formula; symmetry; theory; formation energy [eV/atom]
NaOS2V2; #123; PBEsol; -1.39